phosphorus substituted on an Si site at the coincidence interface of tetragonal MoSi2(110) with TiN(001), most stable site, one solute atom per 1.06 nm², matched at 6:12 surface cells, rotated by 1.7°, TiN strained by 2.7% and -3.8% by r2SCAN (remark: an idealized interface, with no sites tried inside the TiN) -> distance from the P solute to the nearest Mo atom 2.48 Å, distance from the P solute to the nearest Ti atom 2.52 Å, distance from the P solute to the nearest Si atom 2.56 Å, distance from the P solute to the nearest N atom 3.27 Å, Bader charge of the phosphorus solute -0.93 e, atomic volume of the P solute (Voronoi) 13.6 Å3